{"formula": "Cu diffusion along the Σ7 (321)[-111] symmetric tilt grain boundary in fcc Rh", "xc": "DFT-r2SCAN", "remark": "this method missed its lab check; may depend on the cell's width", "Cu interstitial(cy) migration barrier along [1-45] [eV]": 2.06}
{"formula": "Cu diffusion along the coincidence interface of Ru(0001) with Ti(0001)", "case": "matched at 16:13 surface cells, rotated by 13.9°, Ti strained by 2.2% and 2.2%", "xc": "DFT-PBEsol", "remark": "the same calculation in r2SCAN missed its lab check; an idealized interface; metastable, as the host can rebuild around the defect", "Cu interstitial(cy) migration barrier along [2-1-10] [eV]": 1.49, "Cu interstitial(cy) migration barrier along [01-10] [eV]": 1.49}